## a-HfO₂ with a surface OH coverage of 6.7 per nm², reaction GeCl4 → GeCl3* + Cl*, 1.19 nm² cell, gas at 10 Pa
transition-state theory on HSE06-D3(BJ)//r2SCAN+rVV10 results
remark: r2SCAN+rVV10 missed its lab check on sticking probabilities; a higher saddle may lie on the way; a lower path may exist; one patch of a glass that a learned potential made; with estimated vibrations
log10 of the rate constant from the adsorbed state in s⁻¹ at 250 °C: 6.9

## model SiOCH: methylated a-SiO₂, 2.8 Si-CH₃ nm⁻², 1.4 OH nm⁻², reaction Ru(tmm)(CO)3 → Ru(tmm)(CO)2* + CO (Ru(tmm)(CO)3 = tricarbonyl(trimethylenemethane)ruthenium) at a full inhibitor layer of 1,3-diisopropylimidazol-2-ylidene (bound by IiPr + H* → C9H17N2*; 0.7 per nm²), 1.45 nm² cell, gas at 10 Pa
transition-state theory on rev-vdW-DF2//r2SCAN+rVV10 results
remark: not checked against measurements; from a constrained structure, not a true saddle; one patch of a glass that a learned potential made; the slab may have a lower form; with estimated vibrations
log10 of the rate constant from the adsorbed state in s⁻¹ at 250 °C: -12.2